First-principles data

Ba4NiRe2O12 (space group R-3m) | r2SCAN+U | other spins edge below the valence band top 0.02 eV | other spins edge above the conduction band bottom 0.02 eV
TlCuPuS3 (space group Cmcm) | r2SCAN meta-GGA | other spins edge below the valence band top 0.24 eV | other spins edge above the conduction band bottom 1.25 eV
La2UPuN6 (space group P2_1/c) | r2SCAN meta-GGA | other spins edge below the valence band top 0.19 eV | other spins edge above the conduction band bottom 0.56 eV
NaAgPuCl6 (space group P-31c) | r2SCAN+U | other spins edge below the valence band top 0.01 eV | other spins edge above the conduction band bottom 1.14 eV
CuNiRhF6 (space group P4_2nm) | r2SCAN+U | other spins edge below the valence band top 0.66 eV | other spins edge above the conduction band bottom 0.57 eV
K2TlPuCl6 (space group P2_1/c) | r2SCAN+U | other spins edge below the valence band top 1.17 eV | other spins edge above the conduction band bottom 1.64 eV
TlNpPuO6 (space group C2/m) | r2SCAN+U | other spins edge below the valence band top 0.51 eV | other spins edge above the conduction band bottom 0.79 eV
CoRe2O8 (space group P-3m1) | r2SCAN+U+rVV10 | other spins edge below the valence band top 0.71 eV | other spins edge above the conduction band bottom 0.35 eV